First-principles data

α-tin by PET-MAD-S 1.6 (machine-learned potential) => Tr(κL)/3 at 300 K 17.43 W/(m K), average κL at 300 K (isotopically pure) 18.43 W/(m K) [experiment: Sn (white, tetragonal, I41/amd): thermal conductivity = 63 W/(m K) (293 K)]
C49-titanium disilicide, +1.5% uniaxial strain parallel to [001] by hybrid DFT (HSE06) => computed electronic band gap 0.0 eV [experiment: unstrained TiSi2 (C49, Cmcm): band gap = 0 eV (metallic, no gap)]
Ti4ZrN4 in No. 87 by DFT (r2SCAN) (remark: without LO-TO splitting) => highest Γ-point phonon frequency 567 1/cm
Sc2GaP in No. 166 by hybrid DFT (HSE06) => formation energy from the elements -1.1 eV atom⁻¹
Al3PAsSb in Cm, +6.75% shear strain between [010] and [001] by r2SCAN-L => computed smallest direct gap 0.904 eV
LaNiBi in F-43m, +2.4% shear strain between [001] and [110] by hybrid DFT (HSE06) => computed smallest direct gap 1.251 eV, strain energy 1.369 meV atom⁻¹, shear component of the stress tensor 0.734 GPa
nickel germanide in No. 198, cell parameters taken from NiSi by DFT (r2SCAN) => mean density of states in a window of roughly ±0.2 eV centred on EF 0.318 states/eV per atom
SnHfO4 in Pmn21 by DFT (PBEsol) (remark: doubtful: two programs disagree under PBEsol) => average κL at 300 K (isotopically pure) 19.63 W/(m K)
Pb4Se3Te in No. 65 by LAK => cell volume per atom 33 Å³ per atom
ScZnAlO4 in No. 160 by DFT (PBEsol) (remark: doubtful: two programs disagree under PBEsol) => Tr(κL)/3 at 300 K 15.98 W/(m K), lattice thermal conductivity parallel to c (300 K) 10.24 W/(m K)
La4Sc2O9 in Cm by hybrid DFT (HSE06) => computed electronic band gap 4.6 eV
Sr2Au3Ge in R-3m, +1.5% biaxial strain in the (0001) plane, other dimensions held by DFT (r2SCAN) (remark: without LO-TO splitting) => highest Γ-point phonon frequency 134 1/cm